Simulation summary

We ran LAK + defect scattering theory on Al vacancy in RhAl in Pm-3m (remark: not checked against measurements; may not be converged with the cell's size) and found that its residual resistivity increase per at.% of defects, dilute limit is 5.15 μΩ cm per at.%.

When the gas-phase ligand exchange Si(CH3)3(N(CH3)2) + AlCl3 → SiCl(CH3)3 + Al(N(CH3)2)Cl2 is calculated with ωB97X-D3(BJ), the internuclear separation of the reacting Si–N bond in the first reactant is 1.74 Å, the MBO of the reacting Si–N bond in reactant 1 is 1.07, the Si Hirshfeld charge (first reactant) is 0.41 e, the d(Al–Cl) of the reacting bond in the second reactant is 2.07 Å, the Mayer bond order of the reacting Al-Cl bond in the second reactant is 1.27 and the Hirshfeld partial charge on the Al atom of the second reactant is 0.54 e.

We ran PBEsol on w-Zn0.67Mg0.33O with 2.08% S on the anion sublattice (fully relaxed, single Zn32Mg16O47S SQS) (remark: the same calculation in HSE06 missed its lab check) and found that its calculated bandgap (counting any defect levels) is 1.43 eV.

When La-for-Hf substitution in the TiN(001)/a-HfO2/TiN(001) stack (distance to the outermost electrode plane 8.5 Å, interface 2, in am-HfO2, coordination 6 O, sheet density 8.6×10¹³ cm⁻²) is calculated with HSE06 (remark: one site in one model), the equilibrium defect charge state at the electrode's Fermi level is -1 e, the Bader charge transfer from defect to electrode, in electrons gained by the electrode is -0.42, the d_min of the La atom (bond to O) is 2.26 Å and the Bader charge on La is 2.22 e.

We ran harmonic transition-state theory on optB88-vdW//rev-vdW-DF2 on the reaction OSiO* → SiO* + O* on Ru/Si-terminated CsCl-type RuSi(110) (remark: the same calculation in rev-vdW-DF2 missed its lab check on barriers; the surface itself rearranges; a pose that displaces a surface atom is lower) and found that its decadic logarithm of the forward rate coefficient in s⁻¹ at 200 °C is 0.1, its decadic logarithm of the forward rate coefficient in s⁻¹ at 300 °C is 2.4 and its decadic logarithm of the forward rate coefficient in s⁻¹ at 400 °C is 4.0.

When single K atom on freestanding monolayer 1H-TaS2 with a V_Ta defect is calculated with RPBE on rev-vdW-DF2 geometries (remark: the same calculation in r2SCAN+rVV10 missed its lab check), the binding energy at the most stable site, relative to the free atom (positive = bound) is 3.18 eV, the relative energy of the permeation transition state (reference: isolated atom) is -0.58 eV, the energy at the global minimum site vs. adatom on the pristine sheet is -0.18 eV and the energy of the penetration transition state referenced to the adatom on the pristine sheet is 2.42 eV.

We ran harmonic transition-state theory on optB88-vdW//rev-vdW-DF2 on the reaction Rh(cod)* → Rh(cyclo[CH2CH2CHCHCH2CHCHCH])* + H* on Rh(111) precovered with 4.0 N per nm² (1.01 nm² cell, cod: 1,5-cyclooctadiene) (remark: the same calculation in rev-vdW-DF2 missed its lab check on clean surfaces' barriers; the barrier may be too low, as DFT didn't follow the whole path) and found that its decadic logarithm of the forward rate coefficient in s⁻¹ at 200 °C is 2.0, its decadic logarithm of the forward rate coefficient in s⁻¹ at 300 °C is 4.0, its decadic logarithm of the forward rate coefficient in s⁻¹ at 400 °C is 5.4 and its log10 of the reverse reaction rate per site in s⁻¹ at unit coverages and 300 °C is 8.3.

We ran ωB97M-V/SMD//B3LYP-D4 on the wet-etch reaction in which HF in water breaks the Si-Si bond of silicon modeled as a Si(SiH3)(OH)F-SiH3 cluster (microsolvated by 3 extra waters, 1 mol/L etchant, associative route) (remark: this method missed its lab check) and found that its Gibbs free energy barrier at 25 °C (largest rise from the reactants or any preceding minimum) is 74.7 kJ mol⁻¹, its log10 of the Eyring rate constant per bond (s⁻¹) at 25 °C and 1 M etchant is -0.3 and its per-bond log_10(k_TST/L mol⁻¹ s⁻¹) at 25 °C in the dilute limit is -0.3.

We ran ωB97X-D3(BJ) on gaseous Ni(O)H⁺ (triplet, rearranged, cation of: hydridooxonickel) and found that its Ni Hirshfeld charge is 0.97 e, its O Hirshfeld charge is -0.20 e, its H Hirshfeld charge is 0.23 e, its Hirshfeld spin population on the Ni atom is 1.53, its Hirshfeld spin population on the O atom is 0.45 and its Hirshfeld spin population on the H atom is 0.02.

When gas-phase dissociative attachment (e + HfF4(AsH3) → AsH3 + HfF4⁻) is calculated with B2GP-PLYP-D3(BJ)//ωB97X-D3(BJ) (remark: not checked against measurements), the reaction threshold energy from thermochemistry at 0 K is 0.03 eV.

When F at the Σ5 symmetric tilt GB in bcc Mo with boundary plane (210) and tilt axis [001] (segregant areal density 1.13 nm^-2) is calculated with PBEsol (remark: the same calculation in r2SCAN missed its lab check), the segregation energy at the most stable site, relative to the most stable site in bulk Mo (negative = bound) is -2.51 eV.

When the reaction C2H5O* → C2H5* + O* at a full inhibitor layer of ethanol (bound by EtOH → C2H5O* + ½ H2; 5.7 per nm²) on bare Ru(0001) slab (slab cell with a surface area of 1.57 nm²) is calculated with r2SCAN+rVV10 (remark: this method missed its lab check on layers' densities and losses; the products may lie far above their lowest places; the reference surface relaxed to a lower form), the ΔE_rxn to the adsorbed products is 0.29 eV.

When Sn on Hf's site next to interstitial N in monoclinic HfO2 in P21/c (charge +3, C1 symmetry, local vibrational mode: the 2nd highest of 2) is calculated with RPBE at r2SCAN's lattice (remark: its lab check passed, but had no case like this; the structure may be metastable in r2SCAN; may lie within the host's longitudinal optical band), the ω_harm (96-site cell, 1 k-point) is 845 cm⁻¹.

When the aqueous-phase hydrolysis of the Nb-O linkage by H3O⁺ in the NbO(OH)2-ONbO(OH)2 cluster representing Nb2O5 (hydrolysis reaction, 3 additional explicit waters, etchant concentration 1 mol/L) is calculated with ωB97M-V/C-PCM//B3LYP-D4 (remark: this method missed its lab check; in ωB97M-V/SMD it lies below a neighboring minimum, so is no barrier from that side; includes the metal's uptake of water; the metal may hold too few waters; forms with a further bridge, which can be much lower, were left out), the Gibbs free energy of activation for Nb–O bond cleavage at 25 °C relative to the separated reactants is 45.5 kJ mol⁻¹.

When a free-standing 0.46 nm diameter [10-10] nanowire of hexagonal TaN in No. 187 (8 atoms/cell, cell formula Ta4N4, 300 K, I ∥ wire axis) is calculated with PBEsol on rescaled r2SCAN geometries (remark: not checked against measurements; partly reconstructed from the ideal cut), the ballistic conductance at -0.2 eV relative to the Fermi level is 0.0129 G₀, the ballistic conductance at -0.1 eV relative to the Fermi level is 0.0003 G₀, the ballistic conductance at +0.1 eV relative to the Fermi level is 0.0006 G₀ and the ballistic conductance at +0.2 eV relative to the Fermi level is 0.0283 G₀.

When the elementary step cyclo[CH(SiCl2)CHCHCHCH]_ads → Cp_ads + SiCl2_ads at the cobalt/silicon-terminated CoSi2(110) surface is calculated with rev-vdW-DF2 (remark: this method missed its lab check; the saddle has no imaginary mode on a rigid slab), the reaction barrier measured from the adsorbed reactant is 0.82 eV.

When the reaction In* + 3 F* + 3 CH3OH(g) → In vacancy + In(OCH3)3(g) + 3 HF(g) at a top In atom (originally bonded to 6 F) on InF3 surface with (01-12) orientation (A = 1.17 nm² per surface cell) is calculated with RPBE//r2SCAN+rVV10 (remark: r2SCAN+rVV10 missed its lab check on which materials etch), the overall reaction energy per atom removed is 4.50 eV.

When Zn on the Si site (ZnSi) in orthorhombic NiSi in No. 62 is calculated with RPBE + defect scattering theory (remark: not checked against measurements), the isotropic average of the dilute-limit defect resistivity per at.% is 3.49 μΩ cm per at.%.

When R3c LiNb0.750Ta0.250O3 with a 180° domain wall on (11-20) (the Y wall, one random arrangement of 220 sites) is calculated with HSE06 on r2SCAN+rVV10 geometries (remark: not checked against measurements), the domain-wall energy is 150 mJ/m² and the average domain wall migration barrier per unit area for a one-step advance of a flat wall is 33 mJ/m².

When the reaction Si-H* + Si(nPr)(OMe)3 → Si-Si(nPr)(OMe)2* + MeOH (ligand exchange on a hydrogen-ended surface) on 2×1-reconstructed Si(100) with each dimer atom terminated by one H (lateral cell area of 1.18 nm²) is calculated with r2SCAN+rVV10 (remark: not checked against measurements), the binding energy before reaction (negative if bound) is -0.48 eV, the ΔE_rxn from the separated reactants to the separated products is 0.62 eV, the energy of the adsorbed products relative to the separated reactants, before desorption is 0.30 eV and the desorption energy of the gaseous product is 0.32 eV.

When an interstitial H atom next to Mg on the Si site (H_{i}–Mg_{Si}) in alpha-quartz SiO2 (μ_tot(q = +1) = 0 μB, μ_tot(q = 0) = 1 μB, q = 0 in a metastable atomic configuration) is calculated with r2SCAN (remark: it has rearranged away from the named sites), the offset ΔQ of the potential energy curve minima for charge states +1 and 0 is 8.13 amu^½ Å and the maximum atomic displacement between charge states +1 and 0 is 0.83 Å.

When O on C's site next to interstitial H in 4H-SiC in P63mc (4H polytype, charge -1, C1 symmetry, local vibrational mode: the highest of 4) is calculated with r2SCAN, the proportion of the vibrational mode's kinetic energy localised on the hydrogen of the defect is 0.98 and the tilt of the defect H atom's oscillation direction away from the c-axis is 86 degrees.

When one Ar atom in amorphous AlN (at one cell's bottleneck, in a ring of 5 Al and 5 N atoms, centred 1.44 Å from the nearest atom of the undisturbed glass, closest contact Ar to Al 2.21 Å) is calculated with rev-vdW-DF2 on r2SCAN+rVV10 geometries (remark: not checked against measurements; a learned potential made the glass; bonds of the glass change; a lower path may be missing), the gas permeation barrier, taken as the maximum insertion energy along the easiest path through the glass with respect to the free gas is 8.24 eV and the migration barrier from the lowest-energy site to the highest saddle point on the most favorable path through the glass is 4.84 eV.

When Si on Rh's site paired with one Rh vacancy in cubic RhSi in No. 198 is calculated with r2SCAN (remark: not checked against measurements; a lower path may exist), the activation volume for migration is 6.0 Å3, the harmonic transition state theory (hTST) attempt frequency is 20 THz and the absolute value of the saddle-point imaginary phonon frequency is 1.4 THz.